Computed values

We ran r2SCAN+rVV10 on Sn(NMe2)4 adsorbed on amorphous Si3N4 with 4.3 NH2 and 4.3 NH per nm² (coverage 0.86 per nm², intact) (remark: partly dissociated, with a bond stretched by over 18%; one small patch, and a learned potential made the glass; the surface is metastable, as it has a lower form; a bond of the surface opens) and found that its shortest bond from adsorbate Sn to surface N is 2.25 Å, its shortest bond from adsorbate N to surface Si is 1.83 Å, its shortest hydrogen bond (N-H···N, from the surface's H to the acceptor) is 2.37 Å, its largest change in Sn-N bond length on adsorption is 0.367 Å, its largest change in C-N bond length on adsorption is 0.029 Å and its largest change in C-H bond length on adsorption is -0.013 Å.

When gaseous SnFI2 (name: fluorodiiodotin) is calculated with ωB97M-V without VV10//ωB97X-D3(BJ), the dipole moment is 2.18 D.

We ran a collision-limit estimate on ωB97M(2)//PBE0-D3(BJ) on the gas-phase reaction InMe2(NMe2) → InMe(NMe2) + Me (remark: not checked against measurements) and found that its log10 of an upper bound on the high-pressure rate constant in s⁻¹ (200 °C) is -11.7, its log10 of an upper bound on the high-pressure rate constant in s⁻¹ (300 °C) is -6.4 and its log10 of an upper bound on the high-pressure rate constant in s⁻¹ (400 °C) is -2.7.

We ran rev-vdW-DF2 on solid Ni(C8H17N4)2 (C8H17N4 has SMILES CN(C)N=CC=N[N-]C(C)(C)C) (molecular crystal, SG P-1, 2 f.u./primitive cell) and found that its density is 1.324 g/cm³.

We ran r²SCAN on an In atom (bonded to 6 O; 3.40 Å from the defect) at an O vacancy holding one H (charge -1; as H on metal; the missing O was bonded to 3 Ga; nearest metals Ga at 1.9 Å, Ga at 2.4 Å, Ga at 2.5 Å, Ga at 2.7 Å and Zn at 3.4 Å) in a-InGaZnO4 obtained at a quenching rate of 3 K ps⁻¹ (remark: not checked against measurements; a learned potential made the glass; it may ionize in a larger cell; metals trap two of the electrons, and in HSE06 such forms are almost never as stable as charge +1; without the cell's charged background, about 0.2 eV higher per unit of positive charge; with the core hole its sign may differ) and found that its initial-state In 1s binding-energy shift (relative to its element's mean in the defect-free film) is -0.32 eV and its initial-state In 1s binding-energy shift (relative to the same atom without the defect) is -0.07 eV.

When the asymmetric 61.9° grain boundary (1 -5 5)/(-7 -1 1) (Σ17) in fcc Al is calculated with PBEsol + Landauer transport (remark: the same calculation in r2SCAN missed its lab check), the specific resistance is 0.327 fΩ m², the mean electron reflection probability (incident from the (1 -5 5) grain) is 30.5 %, the mean electron reflection probability (incident from the (-7 -1 1) grain) is 35.0 % and the Landauer conductance per area is 1.001 ×10¹⁵ S/m².

When an inhibitor layer of aniline (bound by aniline → C6H6N* + ½ H2) on Cu(110) (clean surface) (in-plane cell area 1.08 nm², areal density of 0.9 molecules/nm²) is calculated with r2SCAN+rVV10, the work function is 3.73 eV.

When gaseous GeCl3(NCO) (name: trichloro(isocyanato)germane) is calculated with ωB97X-D3(BJ), the Hirshfeld charge on the Ge atom is 0.50 e, the Hirshfeld charge on each Cl atom is -0.11 e and the Hirshfeld charge on the isocyanato ligand is -0.19 e.